Calculated properties

Calculations on Ba₂Pd₄AgSb₃ (P4̄m2) with r²SCAN yield an imaginary part of the dielectric constant due to interband transitions at 0.5 eV of 44, an imaginary part of the dielectric constant due to interband transitions at 0.75 eV of 29, an imaginary part of the dielectric constant due to interband transitions at 1 eV of 19, an imaginary part of the dielectric constant due to interband transitions at 1.25 eV of 15, an imaginary part of the dielectric constant due to interband transitions at 1.5 eV of 12 and an imaginary part of the dielectric constant due to interband transitions at 2 eV of 11.
Calculations on YMg₂ZrAu₄ (P4/mmm) with r²SCAN yield a D(EF) of 0.51 per eV per atom.
Calculations on Li₂LaCeS₄ (P2/m) with r²SCAN yield a valence-band effective DOS at 300 K of 1.4e+21 cm⁻³, an E(VB) − E(VB−1) in the spin channel of the valence-band maximum of 1.83 eV and an absolute energy difference between the majority- and minority-spin VBMs of 1.87 eV.
Calculations on BaY₂MgO₅ (Immm) with r²SCAN yield a density-of-states mass of conduction electrons of 0.77 m0, an electron effective density of states (Nc) at 300 K of 1.7e+19 cm⁻³, an energy separation between the two lowest conduction bands of 2.23 eV, an effective hole mass of 2.2 m0, a hole density-of-states effective mass of 7.6 m0 and a valence-band effective DOS at 300 K of 5.2e+20 cm⁻³.
With r²SCAN, we obtain for Y₄IrPd₃ (Pmm2) a D(EF) of 0.67 per eV per atom.
With r²SCAN, we obtain for MgHfN₂ (I4₁/amd) a minimum hafnium–nitrogen bond distance d_min of 2.19 Å and a minimum magnesium–nitrogen bond distance d_min of 2.21 Å.
With r²SCAN, we obtain for YMnZn₁₁ (C2/m) a mean atoms-in-molecules (AIM) basin volume for Y of 16.1 Å3, a mean atoms-in-molecules (AIM) basin volume for Mn of 13.3 Å3 and a mean atoms-in-molecules (AIM) basin volume for Zn of 15.3 Å3.
Calculations on C14H8Se2 (P21/c) with r²SCAN+rVV10 yield a density-of-states mass of conduction electrons of 4.6 m0, an electron effective density of states (Nc) at 300 K of 2.5e+20 cm⁻³, an energy separation between the two lowest conduction bands of 0.00 eV, an effective hole mass of 4.7 m0, a hole density-of-states effective mass of 5.4 m0 and a valence-band effective DOS at 300 K of 3.1e+20 cm⁻³.
With r²SCAN, we obtain for EuMg₃SiN₄ (I4₁/a) a local magnetic moment on Eu of 6.77 μ_B.
Calculations on CrTi₂S₄ (C2/m) with HSE06 yield a computed energy gap of 0.1 eV.
With r²SCAN, we obtain for the 99Ru Mössbauer spectrum of Mg₈RuAu₂ (Immm) a Ru IS vs. Ru metal of -0.47 mm/s, a Ru quadrupole coupling constant of 0.41 mm/s, an EFG Vzz (Ru) of 5.33 ×10²¹ V/m² and an EFG asymmetry (Ru) of 0.92.
With r²SCAN, we obtain for Na₃Er₂BiS₆ (C2/m) (remark: 4f levels left out) a computed Eg^dir of 3.48 eV.
Calculations on Sr₂Ru₂BP₂ (C2/m) with r²SCAN yield a λ_dip (reflectance) of 670 nm and a reflectivity at the bottom of the spectral dip of 34 %.
With r²SCAN, we obtain for LaRh₂Ga (R3̄m) a La 5d partial density of states at the Fermi level per eV per La atom of 0.44, a La 4f partial density of states at the Fermi level per eV per La atom of 0.039, a Rh 4d partial density of states at the Fermi level per eV per Rh atom of 0.34, a Ga 4s partial density of states at the Fermi level per eV per Ga atom of 0.038 and a Ga 4p partial density of states at the Fermi level per eV per Ga atom of 0.32.
With r²SCAN, we obtain for FePd2Cu (I4/mmm) (remark: metallic, and in good metals electrons carry most of the heat) a B/G of 2.65, a longitudinal wave speed cL of 5.15 km s⁻¹, a shear sound velocity of 2.58 km s⁻¹, a vm of 2.89 km s⁻¹, a θ_Debye of 361 K and a minimum phonon thermal conductivity of 1.0 W m-1 K-1.
Calculations on CoMn₂(PO₄)₃ (P1̄) with r²SCAN+U yield a me* of 1.30 m0.